Compound  Case  Theory  Remark  Result
bilayer WSi$_2$N$_4$ with parallel layers, slid halfway from AbBcBbA BcCaCcB toward AbBcBbA CaAbAaC stacking  with +2% biaxial strain applied, stacking notation starts at the bottom, capitals mark anions  rev-vdW-DF2  not checked against measurements  ΔE relative to AbBcBbA BcCaCcB stacking 13.69 meV per unit cell; interlayer separation measured between the facing planes of atoms 3.083 angstrom
bilayer of MoSiGeN4 (N-Si-N-Mo-N-Ge-N from the bottom) on MoSi2N4 with its upper layer shifted 7/12 of the cell's long diagonal from AbBcBbA AbBcBbA stacking  sites lettered from the bottom, anions in capitals, strained to a common lattice, AbBcBbA BcCaCcB is at 1/3  r2SCAN+rVV10  not checked against measurements  ΔE relative to AbBcBbA BcCaCcB stacking 7.36 meV per unit cell; interlayer separation measured between the facing planes of atoms 3.038 angstrom; potential step (top vacuum minus bottom vacuum) -675.3 mV
parallel bilayer of MoSi2N4 with its upper layer shifted 5/12 of the cell's long diagonal from AbBcBbA AbBcBbA stacking  at -2% biaxial strain, sites lettered from the bottom, anions in capitals, AbBcBbA BcCaCcB is at 1/3  r2SCAN+rVV10  not checked against measurements  ΔE relative to AbBcBbA BcCaCcB stacking 5.90 meV per unit cell; interlayer separation measured between the facing planes of atoms 3.030 angstrom; potential step (top vacuum minus bottom vacuum) 69.9 mV